Calculated properties

Compound  Method  Remark  Ea relative to separately adsorbed reactants [eV]
the reaction RuCp2* + O* → Ru(Cp)* + cyclo[CH(O)CHCHCHCH]* on Ru(10-11)  rev-vdW-DF2  this method missed its lab check; the path may rise further; only an estimate, as no saddle converged  1.27
step in which adsorbed CH3CCCCH and adsorbed O react to give adsorbed CH2CCCCH and adsorbed OH on Mo(110)  RPBE//rev-vdW-DF2  -  1.70